parawollastonite-type CdSiO$_{3}$ was studied in BEEF-vdW, where its formation energy per atom equals -2.1 eV atom⁻¹. Experimentally, it has a formation enthalpy of -1189 kJ/mol (monoclinic, 298 K).
Within DFT-r2SCAN, pyrochlore Y$_{2}$Ti$_{2}$O$_{7}$ is found to have a formation energy per atom of -3.7 eV atom⁻¹. In experiments on it, the formation enthalpy is -3874 kJ/mol (298 K).